r2SCAN meta-GGA predicts that the (100) tetragonal CsAuBr3 perovskite surface (I4/mmm) (film thickness 11.5 Å) has an ionization energy of 6.45 eV.
GGA-PBEsol predicts that the (001) Sc2InGa2N5 surface (C2/m) (film thickness 9.9 Å) has an ionization energy of 5.34 eV.
DFT-LDA gives the (100) Sr2Ti2As2OF2 surface (I4/mmm) (film thickness 8.0 Å) an ionization energy of 2.71 eV.
HSE06 hybrid DFT predicts that the (010) CdZn2S3 surface (Cc) (film thickness 5.9 Å) has an ionization energy of 6.46 eV.
MS-PBEl predicts that the (100) RbNa2SbO4 surface (I-42m) (film thickness 14.9 Å) has an ionization energy of 6.17 eV.
GGA-PBEsol predicts that the (11-20) Pd2TeSe6 surface (P-31m) (film thickness 13.4 Å) has an ionization energy of 4.96 eV.
optB88-vdW predicts that the (010) Li5NBr2 surface (Immm) (film thickness 12.0 Å) has an ionization energy of 3.46 eV.
TM gives the (001) RbInPo surface (Cmcm) (film thickness 13.8 Å) an ionization energy of 3.37 eV.
HSE06 hybrid DFT predicts that the (100) sodium aurate surface (Cmcm) (film thickness 3.6 Å) has an ionization energy of 5.79 eV.
r2SCAN+D3(BJ) gives a two-dimensional crystal of InGaSSe (P3m1) (2 layers thick) (remark: doubtful) an ionization energy of 5.98 eV.
DFT-LDA gives the (110) surface of TiRhAs (F-43m) (4.1 Å film) an ionization energy of 4.46 eV.
GGA-PBEsol predicts that the Si_C defect in a sheet of LiCN4H2O (1/4 substitution) (remark: doubtful: the cell isn't fully relaxed) has an ionization energy of 5.31 eV.